Computed values

With HSE06@PBE, we obtain for chalcopyrite ZnGeAs2 a calculated energy band gap of 0.9 eV. Experimentally, it has a band gap of 1.16 eV (chalcopyrite). Calculations on NbTa5N6 (space group Cm, #8) (+2% axial strain in the [100] direction) with PBEsol yield a mean atomic volume of 11 Å^3/atom. With LDA (VWN), we obtain for WP (space group P6_3/mmc, #194) (P = 2.5 GPa, initial structure: wurtzite) a calculated energy band gap of 0.0 eV. Experimentally, WP (B31, Pnma) at ambient pressure has a band gap of 0 eV (a metal, no gap). Calculations on TiHfN2 (space group P4/nmm, #129) (keeping the HfScN2 lattice) with PBE yield a D(E) averaged from about 0.2 eV below to about 0.2 eV above E_F of 0.423 states/eV per atom. With MACE-MPA-0+D3(BJ) (machine-learned potential), we obtain for AlGaIn2S6 (space group P-6m2, #187) (pressure: 1 GPa) a mean atomic volume of 20 Å^3/atom. With PBE, we obtain for InZnY (space group Imma, #74) a D(E) averaged from about 0.2 eV below to about 0.2 eV above E_F of 0.828 states/eV per atom. With LDA, we obtain for SnSi3O8 (space group R3m, #160) (keeping the GeSi3O8 lattice) an average nearest-neighbor distance ⟨d_NN⟩ of 1.584 angstrom and a mean Sn-site bond distance (CN = 4) of 1.820 angstrom. With PBE, we obtain for wurtzite GaN (space group P6_3mc, #186) a hole effective mass (harmonic mean over directions) of 0.381 m_0. Experiment gives it a hole mass of 0.6 m_e (hexagonal, 298 K).